Calculated properties

compound & space group & functional & remark & energy of mixing from NbRhP and NbRhAs in the Pnma structure [meV/atom] \\
\hline
Nb4Rh4AsP3 & Pm & optB86b-vdW & doubtful: it includes the strain energy of another functional's geometry & 2.054 \\